DFT-LDA gives the (1 1 0) surface plane of ordered InAs₀.₅Sb₀.₅ in I-42d (13.4 Å thin film) an ionization potential of 4.87 eV.